First-principles data

At the TASK on r²SCAN geometries level, GaN (P63mc) with Ca on 1.39% of the Ga sites (6.1×10²⁰ cm⁻³) (periodic array of neutral dopants, at the undoped r2SCAN lattice, no spin-orbit coupling) (remark: not checked against measurements; its carriers are neither clearly free nor bound) shows a magnetic moment per dopant of 0.76 μB, a magnetic moment on Ca of 0.02 μB and a magnetic moment on Ca's neighbors of 0.28 μB.

According to TASK on r²SCAN geometries, Tl-substituted ZnO (P63mc, Zn-site dopant fraction 2.78%, dopant concentration 1.2×10²¹ cm⁻³) (without spin-orbit coupling, periodic arrangement of neutral dopant atoms, undoped bulk r2SCAN cell dimensions) (remark: not checked against measurements; its carriers are neither clearly free nor bound) has a magnetic moment per dopant of 0.94 μB, a magnetic moment on Tl of 0.26 μB and a magnetic moment on Tl's neighbors of 0.45 μB.

According to LAK on r²SCAN+rVV10 geometries, I-substituted 2H-MoSe₂ (P63/mmc, 1% of Se replaced, N_I = 3.2×10²⁰ cm⁻³) (neutral dopants periodically arranged in the layered bulk, cell fixed to the undoped r2SCAN+rVV10 one, spin-orbit interaction omitted) (remark: not checked against measurements; its carriers are neither clearly free nor bound) has a magnetic moment per dopant of 0.79 μB, a magnetic moment on I of 0.02 μB and a magnetic moment on I's neighbors of 0.70 μB.

According to r²SCAN, SiC (polytype 4H, P63mc) with 7.6×10²⁰ cm⁻³ of O impurities at 1.56% occupancy of the Si sublattice (neutral dopants in a periodic cell, on a hexagonal site adjacent to 4 C, pure-host r2SCAN lattice, site symmetry m, spin-orbit coupling excluded) (remark: not checked against measurements; another form is close in energy, and other methods may prefer it) has a magnetic moment per dopant of 2 μB, a magnetic moment on O of 0.13 μB and a magnetic moment on O's neighbors of 0.79 μB.

At the TASK on r²SCAN geometries level, In-doped 3C-SiC (F-43m) with 6.25% of the C sites substituted (3.0×10²¹ cm⁻³) (without spin-orbit coupling, periodic arrangement of neutral dopant atoms, undoped bulk r2SCAN cell dimensions) (remark: not checked against measurements) shows a magnetic moment per dopant of 0.54 μB, a magnetic moment on In of 0.15 μB and a magnetic moment on In's neighbors of 0.09 μB.

At the LAK on r²SCAN geometries level, Pb-substituted GaN (P63mc, Ga-site dopant fraction 6.25%, dopant concentration 2.7×10²¹ cm⁻³) (without spin-orbit coupling, periodic arrangement of neutral dopant atoms, undoped bulk r2SCAN cell dimensions) (remark: not checked against measurements; its carriers are neither clearly free nor bound) shows a magnetic moment per dopant of 0.89 μB, a magnetic moment on Pb of 0.21 μB and a magnetic moment on Pb's neighbors of 0.57 μB.

At the LAK on r²SCAN geometries level, Ca-substituted GaN (P63mc, Ga-site dopant fraction 2.78%, dopant concentration 1.2×10²¹ cm⁻³) (without spin-orbit coupling, periodic arrangement of neutral dopant atoms, undoped bulk r2SCAN cell dimensions) (remark: not checked against measurements; its carriers are neither clearly free nor bound) shows a magnetic moment per dopant of 1 μB, a magnetic moment on Ca of 0.04 μB and a magnetic moment on Ca's neighbors of 0.47 μB.

At the LAK on r²SCAN+rVV10 geometries level, 2H-WSe₂ (P63/mmc) with 6.25% of the Se atoms replaced by Cl (2.0×10²¹ cm⁻³) (neutral dopants periodically arranged in the layered bulk, cell fixed to the undoped r2SCAN+rVV10 one, spin-orbit interaction omitted) (remark: not checked against measurements) shows a magnetic moment per dopant of 0.94 μB, a magnetic moment on Cl of 0.03 μB and a magnetic moment on Cl's neighbors of 1.02 μB.

According to r²SCAN, heavily oxygen-doped AlSb (F-43m, 1.1×10²¹ dopant atoms/cm³ on 6.25% of the antimony sites) (neutral dopant superlattice, lattice fixed at the undoped r2SCAN+rVV10 value, 3m site, without SOC) (remark: not checked against measurements) has a magnetic moment per dopant of 0.99 μB, a magnetic moment on O of 0.04 μB and a magnetic moment on O's neighbors of 0.16 μB.